We ran DFT-r2SCAN on the 24 Ga atoms in amorphous InGaZnO4 (cooled at 270 K/ps) (defect-free, quenched sample 1) (remark: such values missed their lab check; a learned potential made the glass) and found that its mean size of the quadrupole coupling C_Q of ⁷¹Ga (over all) is 16.6 MHz, its mean size of the quadrupole coupling C_Q of ⁷¹Ga (over the 18 bonded to 4 O) is 18.3 MHz and its mean size of the quadrupole coupling C_Q of ⁷¹Ga (over the 5 bonded to 5 O) is 12.6 MHz.
When the 12 Ga atoms in a-InGaZnO (In:Ga:Zn = 3:1:2) (pristine structure from quench run 1) is calculated with r²SCAN with semicore states (remark: such values missed their lab check; a learned potential made the glass), the mean size of the quadrupole coupling C_Q of ⁷¹Ga (over all) is 16.6 MHz, the mean size of the quadrupole coupling C_Q of ⁷¹Ga (over the 9 bonded to 4 O) is 16.1 MHz and the mean size of the quadrupole coupling C_Q of ⁷¹Ga (over the 3 bonded to 5 O) is 18.3 MHz.